Within derived from the RPA on formation and cohesion (on r2SCAN's orbitals), Cd5TeSe4 (I-4m2) is found to have a heat of formation per weight by the RPA of 0.652 kJ/g. Within derived from the RPA on formation and cohesion (on r2SCAN's orbitals), Nb3AlC2 (P63/mmc) is found to have a heat of formation per weight by the RPA of 1.150 kJ/g. Within derived from the RPA on formation and cohesion (on r2SCAN's orbitals), HfAs2 (Pnma) is found to have a heat of formation per weight by the RPA of 0.707 kJ/g. Within derived from the RPA on formation and cohesion (on r2SCAN's orbitals), NbCoAs (Pnma) is found to have a heat of formation per weight by the RPA of 0.694 kJ/g.